DFT results

rev-vdW-DF2 predicts that Ni(cyclo[C(CHCH3)CHCHCHCH]) adsorbed on Ni/Si-terminated NiSi(111) has a shortest Ni-Si distance (adsorbate Ni, surface Si) of 2.31 angstrom, a shortest bond between an Ni atom of the adsorbate and an Ni atom of the surface of 2.54 angstrom, a shortest C-Si distance (adsorbate C, surface Si) of 1.97 angstrom, a max. C-C bond length (adsorbate) of 1.53 angstrom and a max. Ni-C bond length (adsorbate) of 2.24 angstrom. rev-vdW-DF2 gives Ni(CH2CCH2)Cp adsorbed on Si-terminated NiSi2(111) a shortest Ni-Si distance (adsorbate Ni, surface Si) of 2.35 angstrom, a shortest bond between an Ni atom of the adsorbate and an Ni atom of the surface of 2.54 angstrom, a shortest C-Si distance (adsorbate C, surface Si) of 1.93 angstrom, a max. Ni-C bond length (adsorbate) of 2.22 angstrom and a max. C-C bond length (adsorbate) of 1.51 angstrom.